DFT results

Q: What does r2SCAN give for the (010) surface of Sc2Ir3Ge5 in Ibam?
A: The work function is 4.3 eV.

Q: What does r2SCAN give for the (130) surface of V3CSe in Cmcm?
A: The work function is 4.0 eV.

Task: estimate the r2SCAN result for the (0001) hexagonal Mg2IrAl surface in P6_3/mmc, No. 194.
Answer: work function 3.1 eV

Q: What does r2SCAN give for the (11-23) rhombohedral LaYO2 surface in R-3m, No. 166?
A: The work function is 2.4 eV.

Task: estimate the r2SCAN result for the (10-10) C40 NbSi2 surface in P6_222, No. 180.
Answer: work function 4.0 eV
Experimentally, NbSi2 (P6222) has a work function of 4.19 eV (298 K).

Q: What does r2SCAN give for the (3 1 -4) monoclinic Cu2IrO5 surface in C2/c, No. 15?
A: The work function is 6.1 eV.

Q: What does r2SCAN give for the (1 1 1) monoclinic HoRuSi2 surface in P2_1/m, No. 11?
A: The work function is 4.3 eV.

Task: estimate the r2SCAN result for the (20-21) surface of 4H-Ag in P63/mmc.
Answer: work function 4.3 eV
As measured, Ag (phase not stated) has a work function of 4.46 eV (average over surfaces).

Q: What does r2SCAN give for the (0 0 1) monoclinic Y2Co3Si5 surface in C2/c, No. 15?
A: The work function is 4.1 eV.

Task: estimate the r2SCAN result for the (3 0 1) orthorhombic Zr2V3Si4 surface in Pnma, No. 62.
Answer: work function 4.0 eV

Task: estimate the r2SCAN result for the (1 0 0) monoclinic Zr8O3N surface in C2/m, No. 12.
Answer: work function 3.2 eV

Task: estimate the r2SCAN result for the (2 1 1) cubic Y12Co6Si surface in Im-3, No. 204.
Answer: work function 3.0 eV